Computed values

## MnNiN [P2/m], 1 + 1 superlattice
PBEsol results
volume: 9.2 Å3/atom

## tantalum diselenide [#166]
MS-B86bl results
DOS within ~0.4 eV of EF: 0.475 states/eV per atom

## CaS3Sn2 [#164]
PBEsol results
volume: 23.7 Å3/atom

## CsNiS2 [#166]
HSE06 results
volume: 22.3 Å3/atom

## CsBiTe2 [R3m]
PET-OMat-S (machine-learned potential) results
enthalpy of formation: -0.62 eV per atom

## Cs2AuCuTeSe [Cm], 1 + 1 superlattice
HSE06 results
enthalpy of formation: -0.83 eV per atom

## AlScTe3 [#44], (1,1) superlattice
PBEsol results
hole effective mass (harmonic mean over directions): 1.148 m_e

## Hf2Rh3 [#139]
r2SCAN results
enthalpy of formation: -0.87 eV per atom

## Al3NiRu [#67], (2,2) superlattice
r2SCAN results
volume: 13.1 Å3/atom

## HfZrSe2Te2 [P3m1], 1 + 1 superlattice
LAK results
remark: doubtful: it includes the strain energy of another functional's geometry
enthalpy of formation: -1.17 eV per atom

## In3Ni4Sn3 [#13], (2,2) superlattice
PBEsol results
volume: 17.7 Å3/atom

## IrRhSi2 [#11], (1,1) superlattice
SCAN results
remark: doubtful: it includes the strain energy of another functional's geometry
enthalpy of formation: -0.82 eV per atom

## ZrPdGa [P63/mmc]
LAK results
enthalpy of formation: -0.68 eV per atom

## ClIO4PbSb2Sn [#38], (1,1) superlattice
PBEsol results
remark: doubtful: it relaxed to a cell whose proportions differ from the given one's by over 8%
enthalpy of formation: -1.24 eV per atom

## L12 Ir3V
WC results
calculated bandgap: 0.00 eV

## Ba2BiSbO6 [C2/m], 1 + 1 superlattice
HSE06 results
crystal density: 7.453 g/cm³
mean nearest-neighbour (NN) spacing: 2.175 Å
cell length a: 10.44 Å
unit-cell parameter b: 6.031 Å
unit cell dimension c: 6.080 Å
conventional unit-cell parameter β: 125.3 degrees

## BaO2Sr [#187], (3,3) superlattice
HSE06 results
Hill shear modulus: 36.95 GPa
Young's modulus (Voigt–Reuss–Hill average): 96.17 GPa
Poisson's ratio (Voigt–Reuss–Hill average): 0.301
polycrystalline longitudinal elastic wave velocity vl: 4.762 km/s
aggregate shear-wave velocity VS: 2.539 km/s
elastic Debye temperature θD: 318.7 K

## Al3IrRh2 [#123]
PBEsol results
volume: 13.2 Å3/atom

## Al2GaInMn4 [#123], (2,2) superlattice
rVV10 results
magnetization M: 1.20 μB/atom

## V2Cr2GaSnC2 [P3m1], 1 + 1 superlattice
MS-B86bl results
remark: doubtful: it includes the strain energy of another functional's geometry
enthalpy of formation: -0.21 eV per atom

## K6OSeS [P3m1], 1 + 1 superlattice
PBEsol results
polycrystalline longitudinal elastic wave velocity vl: 3.957 km/s
aggregate shear-wave velocity VS: 2.288 km/s
elastic Debye temperature θD: 251.6 K

## OTiY3 [#221]
PBEsol results
crystal density: 5.243 g/cm³
mean nearest-neighbour (NN) spacing: 2.552 Å
cell length a: 4.713 Å
mean Ti–neighbor distance (12 nearest neighbors): 3.333 Å

## NbMnNi2 [I4/mmm]
PBEsol results
volume: 12.2 Å3/atom

## CGaZr2 [#160]
r2SCAN results
volume: 17.0 Å3/atom

## Al3Hf2 [#43]
PBEsol results
DOS within ~0.4 eV of EF: 0.519 states/eV per atom

## BRuY2Zn [#123]
HSE06 results
calculated bandgap: 0.00 eV

## BaNiS3 [#194]
OFR2 results
DOS within ~0.4 eV of EF: 0.414 states/eV per atom

## Ca2ZnCdP2 [P2/m], 2 + 2 superlattice
PET-OMat-S (machine-learned potential) results
bulk modulus B: 52 GPa

## GaNiV6 [#200], (1,1) superlattice
PBEsol results
DOS within ~0.4 eV of EF: 1.336 states/eV per atom
spin polarisation in the vicinity of the Fermi level: 4.11 %
maximum atom-resolved spin moment: 0.173 μB

## SrCaAg2AsP [P3m1], 1 + 1 superlattice
MS2 results
remark: doubtful: it includes the strain energy of another functional's geometry
enthalpy of formation: -0.75 eV per atom

## CHf3NZr3 [#149], (2,2) superlattice
LDA results
DOS within ~0.4 eV of EF: 0.802 states/eV per atom

## aluminum antimonide [#136]
HSE06 results
crystal density: 3.995 g/cm³
mean nearest-neighbour (NN) spacing: 2.659 Å
cell length a: 7.520 Å
unit cell dimension c: 4.373 Å
mean Sb–neighbor distance (4 nearest neighbors): 2.675 Å
measured: AlSb (F-43m): density = 4218 kg/m³ (298 K)